Calculated properties

compound  symmetry  case  theory  remark  result
Cd3Pt2Au  P4/mmm  -  DFT (PBEsol)  -  density of states within about 0.4 eV of the Fermi level 0.277 states/eV per atom; highest zone-centre vibration of the computed cell 176.4 cm⁻¹
Ag2 Te4 Zn1 Zr1  I-4, no. 82  -  DFT (PBEsol)  -  elastic constant C13 43.98 GPa; elastic constant C33 59.62 GPa; elastic constant C44 9.22 GPa; Poisson's ratio (Hill average) 0.416; longitudinal speed of sound in a polycrystal 3.176 km/s; transverse speed of sound in a polycrystal 1.203 km/s
Ca2 Rh3 Sb1  R-3m, no. 166  same cell size and shape as Ca₂Rh₃As  r2SCAN meta-GGA  -  resistivity from phonons at 300 K (in the basal plane) 35.85 μΩ cm; resistivity from phonons at 300 K (along c) 20.10 μΩ cm; electron-phonon coupling constant λ 0.429; electrons' mean free path at 300 K 6.778 nm
Ca2 N4 Se1 Sr6  R3m, no. 160  -  r2SCANh  -  calculated smallest direct gap 0.900 eV
Ga2 Ru3 W1  P4/mmm, no. 123  -  optB88-vdW  -  calculated band gap 0.00 eV
BaRaTe6  P-4  -  PBEsol+SOC  -  hole mass (harmonic mean over directions) 0.465 m_e; shear modulus (Hill average) 20.37 GPa; Young's modulus (Hill average) 50.18 GPa; highest zone-centre vibration of the computed cell 142.5 cm⁻¹; energy of mixing from RaTe3 and BaTe3 in the P-421m structure 0.289 meV/atom; Poisson's ratio (Hill average) 0.232
Zn2MoWS8  P2  -  r2SCAN+rVV10  -  volume 20.5 Å³ per atom
Ag8 F6 S1  R-3, no. 148  -  r2SCAN+rVV10  doubtful: the gap is so narrow that the bands may be inverted  hole mass (harmonic mean over directions) 1.193 m_e